crystal & space group & theory & hyperbolic window width [eV] & average interband dielectric loss factor ε″ over the 800–2500 nm band \\
\hline
AlIr5Sc6 & Immm & r2SCAN & 0.00 & 70 \\
CuGaY & Pnma & r2SCAN & 0.00 & 34 \\
CuGa2La8 & C2/m & r2SCAN & 0.00 & 54 \\
Ca4Pd & Ibam & r2SCAN & 0.00 & 33 \\
AtBrLa & Cmcm & r2SCAN+rVV10 & 0.40 & 3.8 \\
IrPtTe3 & R-3m & r2SCAN+rVV10 & 0.00 & 28 \\
In2Pt3Sb & Cmcm & r2SCAN & 0.00 & 35 \\
AuLa2Se & Cmcm & r2SCAN+rVV10 & 0.00 & 27 \\
GaMg2Sr & P4/nmm & r2SCAN & 0.00 & 36 \\
AgPd2Zn5 & I4/mmm & r2SCAN & 0.00 & 21 \\
BiIn8 & I4/mmm & r2SCAN & 0.00 & 86 \\
NbPtAl & P63/mmc & r2SCAN & 0.00 & 43 \\
Ca5Ga6 & Cmmm & r2SCAN & 0.00 & 18 \\
LaScSn6 & P4/mmm & r2SCAN & 0.00 & 51 \\
BaMg3Pt2 & C2/m & r2SCAN & 0.00 & 44 \\
Au3Ca8Rh2 & Cmmm & r2SCAN & 0.00 & 36 \\
AuSn & I4/mmm & r2SCAN & 0.00 & 49 \\
Au4Ga3La2Sn & P-4m2 & r2SCAN & 0.00 & 26 \\
HfTiNi & Cmcm & r2SCAN & 0.00 & 41 \\
Ca2Cu2Ir & C2/c & r2SCAN & 0.00 & 30 \\
InRuZr6 & R-3 & r2SCAN & 0.00 & 49 \\
Al5La6Mg & Cmmm & r2SCAN & 0.00 & 33 \\
Au5PtSc6 & Immm & r2SCAN & 0.00 & 18 \\
Cu6Zn8Ga & R-3 & r2SCAN & 0.00 & 20 \\